DFT results

With transition-state theory on r2SCAN+rVV10, we obtain for the reaction O-H* + Hf(NMe2)4 → O-Hf(NMe2)3* + HNMe2 (Hf(NMe2)4 = tetrakis(dimethylamido)hafnium) at a full inhibitor layer of butylphosphonic acid (bound by BuPO3H2 + OH* → PC4H10O3* + H2O; 3.4 per nm²), less one molecule per cell, on a-SiO2 slab with 4.1 surface OH per nm² (A = 1.45 nm², P = 10 Pa) (remark: not checked against measurements; a higher saddle may lie on the way; an unconfirmed saddle; one patch of a glass that a learned potential made; the separated products may be too high; the slab has a lower form; with estimated vibrations) a common logarithm of the net per-site reaction rate in s⁻¹ at 150 °C, competition from other reactions ignored of 4.1, a common logarithm of the net per-site reaction rate in s⁻¹ at 250 °C, competition from other reactions ignored of 3.1 and a common logarithm of the net per-site reaction rate in s⁻¹ at 350 °C, competition from other reactions ignored of 1.8.